First-principles data

formula; space group; case; theory; remark; result
Zn4Ni3; P6_3/m; -; BEEF-vdW; -; electronic density of states near the Fermi level (within about 0.4 eV) 0.559 states/eV per atom
PdNdSb2; P4/nmm; -; r2SCAN meta-GGA; -; "electronic density of states near the Fermi level (within about 0.4 eV) 0.899 states/eV per atom; DOS spin polarization near E_F 37.48 %; maximum atom-resolved spin moment 2.896 Bohr magnetons"
ZrHfGe2As2; P4mm; neutral Hf vacancy, 24-atom cell; DFT (PBEsol); -; electronic density of states near the Fermi level (within about 0.4 eV) 0.470 states/eV per atom
Co2Fe8Si; C2/m; (100) slab, 13.7 Å film; DFT (PBEsol); -; "avg. NN distance r_NN 2.390 Å; distance between the top and bottom atomic planes of the slab 12.81 Å; smallest interatomic separation 2.323 Å"
2H-WTe2; P63/mmc; -; rVV10; -; incompressibility 41 GPa
Ag2SiAs2; I-42d; (110) slab, 7.2 Å film; DFT (PBEsol); -; conduction band minimum below the vacuum level 4.1 eV
Al6P5As; C222; Ge substitutional on Al (next to 4 P), 8.33% Ge; HSE06 hybrid DFT; -; "calculated largest E_g near the Fermi energy 1.792 eV; calculated ε(lowest unoccupied) − ε(highest occupied) 0.000 eV"
CeSrN2; R-3m; neutral Sr vacancy, 28-atom cell; DFT (PBEsol); -; "net μ_spin per cell 2 Bohr magnetons; maximum atom-resolved spin moment 0.167 Bohr magnetons"
Au2BaGeTe4; I222; (010) slab, 4.0 Å film; r2SCAN meta-GGA; -; ionization potential (IP) 5.4 eV
HfZr2S6; P-31m; sheet, 1 layer; rev-vdW-DF2; -; ionization potential (IP) 6.6 eV
α-YSF; P4/nmm; (100) slab, 20.5 Å film; SG4; doubtful: it includes the strain energy of another functional's geometry; surface energy 0.8 J/m2
GaRbBr6; P1; Cl substitutional on Br (site 1 of 6), 5.56% Cl; HISS; -; "calculated largest E_g near the Fermi energy 4.011 eV; calculated ε(lowest unoccupied) − ε(highest occupied) 4.011 eV"
Mo2TaS6; Cm; two-dimensional crystal, 1 layer; rVV10; -; electronic density of states near the Fermi level (within about 0.2 eV) 0.335 states/eV per atom
Nb5Ta4Hf; P4/mmm; -; PET-OMat-S (machine-learned potential); -; formation enthalpy 0.0 eV atom⁻¹
Zr6C5O; C2/m; (010) surface, 14.8 Å film; DFT (PBEsol); -; electronic density of states near the Fermi level (within about 0.2 eV) 0.380 states/eV per atom
AgPd8Te2; C2/m; -; r2SCAN meta-GGA; -; formation enthalpy -0.2 eV atom⁻¹